When the band of the C-C stretch of CH3 bonded to C (mixed with the N-C stretch of CH2 bonded to C and N; the lower in wavenumber of 2 such; one mode per cell) at the reacting site after the step (O)2Hf(NEtMe)2* + H2O → (O)2Hf(NEtMe)(OH)* + HNEtMe (earlier: Hf(NEtMe)4 binds at O-H and loses NEtMe as HNEtMe, then the grafted group loses NEtMe as HNEtMe to another O-H) on SiO$_{2}$ (amorphous, surface OH: 4.1 nm⁻²) (1.5 nm² surface cell) is calculated with DFT (PBEsol) (remark: not checked against measurements; one small patch, and a learned potential made the glass; the product may have lower forms; rough, from few k-points), the total in-plane IR intensity per cell (both components added) is 21 km/mol.